{"formula": "reaction Rh(EtCp)(cod)* + O* → Rh(cyclo[CCH2CH2CHCHCH2CH2CH])(EtCp)* + OH* on Rh(211)", "case": "cod: 1,5-cyclooctadiene", "xc": "harmonic transition-state theory on optB88-vdW//rev-vdW-DF2", "remark": "the same calculation in rev-vdW-DF2 missed its lab check on barriers; the barrier may be far too high, as the path may not begin at the reactant's lowest pose", "log10(kf/s⁻¹) at 200 °C, per site at unit coverages": 3.8, "log10(kf/s⁻¹) at 300 °C, per site at unit coverages": 5.3, "log10(kf/s⁻¹) at 400 °C, per site at unit coverages": 6.4, "base-10 logarithm of the per-site reverse rate constant in s⁻¹ at 300 °C and unit coverages": -0.4}
{"formula": "bond-breaking step MoCl₄* → MoCl₃* + Cl* on chlorine-precovered molybdenum (110), 8.0 Cl nm⁻²", "case": "surface cell area 1.12 nm²", "xc": "harmonic transition-state theory on r2SCAN+rVV10//rev-vdW-DF2", "remark": "the same calculation in rev-vdW-DF2 missed its lab check on clean surfaces' barriers; the layer rearranges into a higher form than its reference, and a lower one may exist; an adsorbed state may be short-lived; the barrier may be far too high, as the path may not begin at the reactant's lowest pose; may be too fast, as any rise to the separated fragments isn't counted", "log10 of the forward rate constant in s⁻¹ at 200 °C": 9.2, "log10 of the forward rate constant in s⁻¹ at 300 °C": 9.9, "log10 of the forward rate constant in s⁻¹ at 400 °C": 10.3}